Computed values

rhombohedral TaMo$_2$CrO$_6$ (R3) by DFT-PBEsol (remark: doubtful) -> elastic constant C13 199.8 GPa, elastic constant C33 516.7 GPa, elastic constant C44 180.1 GPa, largest spin moment on one atom 1.264 μB, Poisson's ratio (Hill average) 0.333, longitudinal speed of sound in a polycrystal 6.404 km/s